Calculated properties

Crystal	Space group	Case	Theory	Remark	Result
Cs$_2$AuMnBr$_6$	I4/mmm, tetragonal	-	PBEsol+DMFT	-	largest lasting moment of a d shell in the paramagnet 4.332 μB; largest instantaneous moment of a d shell 4.410 μB
Cr$_3$PtAu$_4$	Cmmm, orthorhombic	-	PBEsol+DMFT	not the ground state	largest lasting moment of a d shell in the paramagnet 4.431 μB; largest instantaneous moment of a d shell 4.503 μB
VFe$_2$PdPt$_5$	Fmm2, orthorhombic	-	PBEsol+DMFT	-	largest lasting moment of a d shell in the paramagnet 2.423 μB; largest instantaneous moment of a d shell 2.719 μB
Co$_8$Ni$_3$	C2/m, monoclinic	-	PBEsol+DMFT	-	largest lasting moment of a d shell in the paramagnet 0.936 μB; largest instantaneous moment of a d shell 1.661 μB; mass enhancement of the quasiparticles 2.508
Mg$_3$NiO$_4$	Cmmm, orthorhombic	-	PBEsol+DMFT	-	largest lasting moment of a d shell in the paramagnet 1.886 μB; largest instantaneous moment of a d shell 1.914 μB
Pd$_5$Ni$_3$	P4/mmm, tetragonal	-	PBEsol+DMFT	-	largest lasting moment of a d shell in the paramagnet 0.695 μB; largest instantaneous moment of a d shell 1.062 μB
Nb2Ir2In	P4/mbm	(100) surface, 3.8 Å film	PBEsol+DMFT	-	largest lasting moment of a d shell in the paramagnet 0.191 μB; largest instantaneous moment of a d shell 1.733 μB; mass enhancement of the quasiparticles 1.103
Ir$_3$Co$_{11}$	P$\bar{6}$m2, hexagonal	Au-on-Co substitution (Au$_{\mathrm{Co}}$) (site 5 of 6), 9.09% Au	PBEsol+DMFT	-	largest lasting moment of a d shell in the paramagnet 1.105 μB; largest instantaneous moment of a d shell 1.710 μB
Pt$_3$Ni$_5$	P4/mmm, tetragonal	-	PBEsol+DMFT	-	largest lasting moment of a d shell in the paramagnet 0.352 μB; largest instantaneous moment of a d shell 1.069 μB; mass enhancement of the quasiparticles 1.869
Cr$_4$PtRh$_{11}$	I4/mmm, tetragonal	-	PBEsol+DMFT	-	largest lasting moment of a d shell in the paramagnet 2.023 μB; largest instantaneous moment of a d shell 2.834 μB
TiPdAu$_2$	Pmmn, orthorhombic	(100)-oriented surface, 4.7 Å film	PBEsol+DMFT	-	largest lasting moment of a d shell in the paramagnet 0.314 μB; largest instantaneous moment of a d shell 1.670 μB; mass enhancement of the quasiparticles 1.264
CaMn2NAs	Cmcm	neutral As vacancy, 30-atom cell	PBEsol+DMFT	-	largest lasting moment of a d shell in the paramagnet 4.443 μB; largest instantaneous moment of a d shell 4.509 μB